DFT results

We ran DFT (PBEsol) on La2VAlO6 (P4/mmm) and found that its magnetic moment per atom is 0.2 μB/atom.
When ReCl6 (R-3) (-1% strain applied along the [0001] axis) is calculated with rev-vdW-DF2, the magnetic moment per atom is 0.1 μB/atom.
We ran DFT (PBE) on MnCoSe (F-43m) (keeping the MnCoTe lattice) and found that its magnetic moment per atom is 1.3 μB/atom.
When PbFCl-type SmOCl ((110)-plane biaxial strain: +1.6%, cell clamped out of plane) is calculated with DFT (PBEsol), the magnetic moment per atom is 1.7 μB/atom.
We ran DFT (PBE) on Mn4Al11 (P-1) (+2.4% biaxial strain in the (100) plane) and found that its magnetic moment per atom is 0.1 μB/atom.
We ran DFT (r2SCAN) on Mn6Ag3O13 (C2/m) and found that its magnetic moment per atom is 0.9 μB/atom.
We ran DFT (PBE) on YFeO3 (R-3) and found that its magnetic moment per atom is 0.0 μB/atom.
We ran DFT (PBEsol) on Mn3PtNi2Sb3 (P3m1) (-2% (0001) biaxial strain) and found that its magnetic moment per atom is 1.3 μB/atom.